- SrMg4 in I4/m, (110) surface, 5.1 Å film: rev-vdW-DF2 WF 3.7 eV
- Rb2P2MnS6 in P21/c: HSE06 shortest interatomic distance d_min 2.015 Å
- YSI, Cl_{S} defect in a sheet, 1 in 12: HSE06 (remark: doubtful) WF 3.7 eV
- YNi2Cu4 in I4/mmm, (101) surface, 7.6 Å film: HSE06 (remark: doubtful: it includes the strain energy of another functional's geometry) surface formation energy 1.6 J/m²
- Sc2Se2Te in Immm, Sb substituting for Te, 1 in 9: r2SCAN+rVV10 energy of substitution 1.8 eV
- WPt12Cu3 in P4/mmm: AM05 density of states within about 0.4 eV of the Fermi energy 0.849 states/eV per atom
- Ag5Ga4 in I4/mmm: HSE06 computed energy gap 0.0 eV
- In3Te2 in R-3m, (11-20) surface, 4.3 Å film: PBEsol surface formation energy 0.3 J/m²